Computed values

| compound | system | method | remark | result |
|---|---|---|---|---|
| the aqueous cleavage of the Si-O bond of Si(OSiH3)(OH)2-OSiH3 (a cluster model of SiO2) by water (helped by NH4⁺) | 3 further explicit waters, etchant at 1 mol/L, associative path | LC-ωPBE-D3(BJ)/SMD//B3LYP-D4 | this method missed its lab check; in ωB97M-V/SMD it lies below a neighboring minimum, so is no barrier from that side | ΔG of TS1 for Si-O bond formation at 25 °C with respect to the separate reactants 68.2 kJ/mol; ΔG(TS3, H transfer) vs. separated reactants at 25 °C 81.5 kJ/mol |
| bare W(110) | surface W atom (bonded to 10 W, and to Si of the adsorbate; level with the adsorbate-free surface's top heavy atom) beside intact adsorbed SiF4, coverage 0.88 per nm² | RPBE ΔSCF on r²SCAN+rVV10 geometries | its lab check passed, but had no case like this; partly dissociated, with a bond stretched by over 18%; at best metastable, as a reacted form is lower | W 4f7/2 binding energy (referenced to the Fermi level, calibrated to one measured line) 30.92 eV; ΔEB(W 4f7/2) relative to the substrate line -0.48 eV |
| Si0.5Ge0.5(100)-(2×1), with one H on each dimer atom | C atom (in C5H9O2; bonded to 3 H and C; one of 2 alike) of reacted acetylacetone (enol) (turned into C5H9O2 (with H from the slab, on Si)), coverage 0.82 per nm² | r²SCAN+rVV10 | one random arrangement of the alloy; other products may be lower | d_C-H 1.09 angstrom; bonded C–C distance 1.52 angstrom; Δz above the uppermost heavy atom of the adsorbate-free surface 2.7 angstrom |
| perovskite-type KTaO3 | (001) film at +1% biaxial strain, space group Amm2, pseudocubic axes a ≤ b | r²SCAN+rVV10 | not checked against measurements | a-axis lattice constant 4.022 angstrom; lattice constant b 4.022 angstrom; lattice constant c 3.966 angstrom; unit-cell volume per formula unit (V/Z) 64.15 Å^3; mean octahedron–anion–octahedron bond angle 176.4 ° |